Computed values

A surface O atom (bonded to H, and to C of the adsorbate; accepting an H bond from O, donating an H bond to O; 0.8 Å above the adsorbate-free surface's top heavy atom) beside reacted C2F4 (turned into C2HF4O (with OH from the slab, on Si)) on (101)-oriented α-cristobalite SiO2 with a single-silanol surface concentration of 4.9 × 10¹⁴ cm⁻² (coverage 0.61 per nm²) was studied in r2SCAN ΔSCF on r2SCAN+rVV10 geometries (remark: its lab check passed, but had no case like this; other products may be lower), where its core-level O 1s binding energy (from the vacuum level of the adsorbate-free surface, calibrated to one measured line) equals 539.35 eV, its core-level O 1s binding-energy shift (relative to the substrate's own line) equals 1.38 eV, its initial-state part of the O 1s shift (relative to the substrate's own line) equals 0.82 eV and its final-state (screening) part of the O 1s shift (relative to the substrate's own line) equals 0.56 eV.